Calculated properties

When trigonal BaIrPtO<sub>6</sub> (P312) is calculated with DFT (PBEsol), the total magnetic moment per atom is 0.2 μB per atom.
When trigonal Ba<sub>3</sub>SrCo<sub>2</sub>O<sub>9</sub> (P-3m1) is calculated with hybrid DFT (HSE06), the total magnetic moment per atom is 0.3 μB per atom.